hybrid DFT (HSE06) gives Rb3UCl6 [P21/c] a theoretical direct gap E_g^dir of 2.98 eV.
hybrid DFT (HSE06) gives sodium gallium hydride (NaGaH₄) [Cmcm] a theoretical direct gap E_g^dir of 6.22 eV and a theoretical band gap in the presence of spin-orbit coupling of 5.93 eV.
hybrid DFT (HSE06) gives Ac₂CdTcO₆ [C2/m] a theoretical direct gap E_g^dir of 3.40 eV.
hybrid DFT (HSE06) gives CsNa₂CrO₄ [I-42m] a theoretical direct gap E_g^dir of 2.58 eV.
hybrid DFT (HSE06) predicts that MgTiO(BO3) [P21/c] has a theoretical direct gap E_g^dir of 2.94 eV.
hybrid DFT (HSE06) predicts that LiBiSeS [R3m] has a theoretical direct gap E_g^dir of 1.81 eV, a theoretical band gap in the presence of spin-orbit coupling of 1.04 eV and a theoretical smallest direct gap including spin–orbit coupling (SOC) of 1.06 eV.
hybrid DFT (HSE06) predicts that iron(II) fluoride (FeF₂) [C2/m] has a theoretical direct gap E_g^dir of 3.78 eV.
DFT (r2SCAN) gives FeAs₄ [C222₁] a theoretical direct gap E_g^dir of 0.74 eV.
hybrid DFT (HSE06) predicts that Bi₃InO₇ [C222₁] has a theoretical direct gap E_g^dir of 0.51 eV, a theoretical band gap in the presence of spin-orbit coupling of 0.39 eV and a theoretical smallest direct gap including spin–orbit coupling (SOC) of 0.50 eV.
r²SCAN+U+rVV10 predicts that Tl₂CuHgBr₆ [C2/m] has a theoretical direct gap E_g^dir of 0.94 eV and a theoretical band gap in the presence of spin-orbit coupling of 0.85 eV.
hybrid DFT (HSE06) gives LaAu₅S₄ [P-1] a theoretical direct gap E_g^dir of 1.77 eV, a theoretical band gap in the presence of spin-orbit coupling of 1.51 eV and a theoretical smallest direct gap including spin–orbit coupling (SOC) of 1.66 eV.
hybrid DFT (HSE06) predicts that SrZnTi₂O₆ [C2/c] has a theoretical direct gap E_g^dir of 5.04 eV and a theoretical band gap in the presence of spin-orbit coupling of 5.02 eV.
hybrid DFT (HSE06) predicts that CsCN3O6 [P21/c] has a theoretical direct gap E_g^dir of 3.64 eV and a theoretical band gap in the presence of spin-orbit coupling of 3.62 eV.
hybrid DFT (HSE06) gives Ce₃PuO₈ [Cmmm] a theoretical direct gap E_g^dir of 2.71 eV.
hybrid DFT (HSE06) gives La₂AsN [P4/nmm] a theoretical direct gap E_g^dir of 0.31 eV, a theoretical band gap in the presence of spin-orbit coupling of 0.23 eV and a theoretical smallest direct gap including spin–orbit coupling (SOC) of 0.23 eV.
hybrid DFT (HSE06) gives Ba₃Al₂Te₆ [C2/c] a theoretical direct gap E_g^dir of 2.49 eV, a theoretical band gap in the presence of spin-orbit coupling of 2.31 eV and a theoretical smallest direct gap including spin–orbit coupling (SOC) of 2.31 eV.
hybrid DFT (HSE06) predicts that Ca₂MnCr₂O₈·2H₂O [P-1] has a theoretical direct gap E_g^dir of 2.35 eV.
r²SCAN+U gives Tl₂PuO₄ [C2/m] a theoretical direct gap E_g^dir of 1.17 eV and a theoretical band gap in the presence of spin-orbit coupling of 1.10 eV.
hybrid DFT (HSE06) predicts that Cu₂ZrSb₂O₄Se₂ [I4/mmm] has a theoretical direct gap E_g^dir of 1.13 eV, a theoretical band gap in the presence of spin-orbit coupling of 0.41 eV and a theoretical smallest direct gap including spin–orbit coupling (SOC) of 1.00 eV.
hybrid DFT (HSE06) gives CrV₅O₁₂ [C2] a theoretical direct gap E_g^dir of 2.11 eV.
hybrid DFT (HSE06) gives ordered Rb₁.₅Li₀.₅ZnF₄ [P-3m1] a theoretical direct gap E_g^dir of 7.24 eV and a theoretical band gap in the presence of spin-orbit coupling of 7.23 eV.
hybrid DFT (HSE06) gives Li₆HfTi₂N₆ [P-3] a theoretical direct gap E_g^dir of 3.35 eV, a theoretical band gap in the presence of spin-orbit coupling of 2.59 eV and a theoretical smallest direct gap including spin–orbit coupling (SOC) of 3.34 eV.
hybrid DFT (HSE06) predicts that Mn₅VO₈ [C2/m] has a theoretical direct gap E_g^dir of 2.59 eV.
hybrid DFT (HSE06) predicts that SrZnV₂O₇ [P2₁/c] has a theoretical direct gap E_g^dir of 4.42 eV and a theoretical band gap in the presence of spin-orbit coupling of 4.42 eV.
hybrid DFT (HSE06) gives CuHgF₃ [P-1] a theoretical direct gap E_g^dir of 3.66 eV and a theoretical band gap in the presence of spin-orbit coupling of 3.53 eV.
hybrid DFT (HSE06) gives CsAg₂AsO₄ [I-42m] a theoretical direct gap E_g^dir of 3.05 eV and a theoretical band gap in the presence of spin-orbit coupling of 2.41 eV.
hybrid DFT (HSE06) gives SrCo₂(PO₄)₂ [P-1] a theoretical direct gap E_g^dir of 4.50 eV.
hybrid DFT (HSE06) predicts that MgCrP₄O₁₂ [C2/c] has a theoretical direct gap E_g^dir of 3.71 eV.
hybrid DFT (HSE06) gives Ba2ZnSbN [P21/m] a theoretical direct gap E_g^dir of 1.16 eV, a theoretical band gap in the presence of spin-orbit coupling of 0.95 eV and a theoretical smallest direct gap including spin–orbit coupling (SOC) of 1.14 eV.
r²SCAN+rVV10 predicts that C₁₂H₂₂CdCl₂N₄S₂ [P-1] has a theoretical direct gap E_g^dir of 4.26 eV.
hybrid DFT (HSE06) predicts that K₆SbO₅Br [F-43m] has a theoretical direct gap E_g^dir of 2.55 eV, a theoretical band gap in the presence of spin-orbit coupling of 2.52 eV and a theoretical smallest direct gap including spin–orbit coupling (SOC) of 2.54 eV.
hybrid DFT (HSE06) predicts that FrGdMnSe₃ [Cmcm] has a theoretical direct gap E_g^dir of 2.98 eV and a theoretical band gap in the presence of spin-orbit coupling of 2.92 eV.